Task: estimate the GFN1-xTB (tight binding) result for Ga3AlPAs3 (P3m1) (+2% biaxial strain in the (0001) plane).
Answer: wavenumber of the lowest-lying optical phonon at the Brillouin zone centre (negative if imaginary) 43.18 1/cm

Task: estimate the HSE06 result for scheelite-type ZrGeO4.
Answer: computed bandgap energy 5.80 eV

Q: What does GGA-PBEsol give for orthorhombic Ba2 Ca2 Cd1 S6 Zn1 (Amm2, #38)?
A: The harmonic average of the effective mass of holes over crystal directions is 0.567 m0 and the highest Gamma-point phonon wavenumber of the calculated cell is 312.5 1/cm.

Task: estimate the HSE06 result for rhombohedral Rb1 Rh1 Se2 (R3m, #160).
Answer: computed bandgap energy 1.82 eV

Task: estimate the GGA-PBEsol result for trigonal Se1 Sn3 Te2 (P-3m1, #164) (in the unit cell of Ge3SeTe2).
Answer: wavenumber of the lowest-lying optical phonon at the Brillouin zone centre (negative if imaginary) 84.49 1/cm

Q: What does HSE12s give for monoclinic Al2 In3 Sb1 Se6 (C2/m, #12)?
A: The computed direct band gap is 0.552 eV.

Task: estimate the GGA-PBEsol result for tetragonal Co1 Mn2 Zn1 (P4mm, #99) (remark: doubtful).
Answer: mean atomic volume 11.4 Å³/atom

Q: What does r²SCAN give for WRu3C4 (R3m)?
A: The electronic density of states near the Fermi level (within about 0.2 eV) is 0.438 states/eV per atom.